Simulation summary

Crystal & Space group & Functional & Result & expt. \\
\hline
Mn4 Mo1 Ta5 & P4/mmm, no. 123 & r²SCAN & interband part of Im ε(ω) at a photon energy of 3 eV 26; interband part of Im ε(ω) at a photon energy of 5 eV 17 & - \\
Li2RhGa & F-43m & r²SCAN & ε′(633 nm) -11; imaginary part of the relative permittivity at 633 nm 14 & - \\
Sn2ClF3 & P213 & r²SCAN + SOC & SOC-induced valence-band spin splitting 7 meV; SOC-induced conduction-band spin splitting 31 meV; conduction-band spin-splitting coefficient α 0.34 eV Å & - \\
Ag6 Ba1 Bi2 & P4/mmm, no. 123 & r²SCAN+rVV10 & width of the hyperbolic frequency range 0.00 eV; average imaginary part of the interband relative permittivity (800–2500 nm) 24 & - \\
In1 Ir4 Se8 & F-43m, no. 216 & r²SCAN & Drude plasma frequency 1.49 eV; square root of the mean-square Fermi velocity 1.72 ×10⁵ m/s; resistivity–mean free path product (ρλ) 40.6 ×10⁻¹⁶ Ω m² & - \\
Cl1 Mg2 O4 P1 & Pna21, no. 33 & r²SCAN shifted to the HSE06 gap & a-axis refractive index at 589 nm 1.64; refractive index along the b axis at 589 nm 1.65; n (E ∥ c, λ = 589 nm) 1.65 & - \\
Cu1 S4 Y6 & Cmcm, no. 63 & r²SCAN & atomic volume 23 Å³ per atom & - \\
NH4F (ammonium fluoride) & P-43m, no. 215 & r²SCAN+rVV10 shifted to the HSE06 gap & long-wavelength refractive index 1.52; electronic contribution to the dielectric constant 2.31; 589 nm refractive index 1.53; Abbe number 100; threshold energy for direct absorption of 1 per micrometer 8.93 eV; computed absorption onset relative to the band gap 0.00 eV & NH4F (solid, P63mc): refractive index 1.315 (at 589 nm) \\
As1 Hg1 S3 Tl1 & Cmce, no. 64 & r²SCAN+rVV10 & mean energy of the filled arsenic 4s states measured from the valence band edge -10.79 eV; arsenic 4p occupation number per atom 2.8; sulfur 3p occupation number per atom 4.6; mean energy of the filled sulfur 3p states measured from the valence band edge -2.55 eV & - \\
Pd7In2Ga2 & P-1 & r²SCAN & magnitude of the Ga quadrupole coupling constant 10.9 MHz; highest pure quadrupole resonance frequency of gallium 6.15 MHz & - \\
Ga4 La5 Zn1 & P4/mmm, no. 123 & r²SCAN & interband part of Im ε(ω) at a photon energy of 3 eV 10; interband part of Im ε(ω) at a photon energy of 5 eV 6.8 & - \\
Cd1 Cu1 O6 Se2 & P21/c, no. 14 & r²SCAN+U & distance between the nearest selenium and oxygen atoms 1.69 angstrom; distance between the nearest copper and oxygen atoms 1.92 angstrom; distance between the nearest cadmium and oxygen atoms 2.29 angstrom & - \\